Computed values

formula	system	theory	remark	result
thermal (plasma-free) ALD of Ni on Ni(111), Ni(CO)$_{4}$ + H$_{2}$O chemistry	doses: 10 Pa for 2 s then 100 Pa for 10 s, with 5 s purges	a mean-field microkinetic model on rev-vdW-DF2 (worse than guessing on published processes)	this model missed its lab check; may miss an oxide, with no Hubbard U; the model has no sink for the precursor's carbon, so any that stays limits growth; unlimited, CVD-like growth from an endless supply of gas	net GPC (Ni, 100 °C) 3.4 atoms/nm²; net GPC (Ni, 200 °C) 2200 atoms/nm²
thermal ALD of NiSi on Ni/Si-terminated NiSi(111) using Ni(PF$_{3}$)$_{4}$, SiHCl$_{3}$ and H$_{2}$ in sequence	doses: 10 Pa for 2 s then 100 Pa for 10 s then 100 Pa for 10 s, with 5 s purges	a mean-field microkinetic model on optB88-vdW//rev-vdW-DF2 (worse than guessing on published processes)	this model missed its lab check; some by-products' volatility is assumed; no growth of NiSi; that may be false, as this functional puts deposition too far uphill; not yet steady	net GPC (Ni, 300 °C) -0.031 atoms/nm²